Li2BeP4O12 [P-4] / HSE06 / theoretical minimum direct energy gap 7.83 eV / calculated density 2.54 g cm⁻³ / ΔE vs. competing phases 53 meV per atom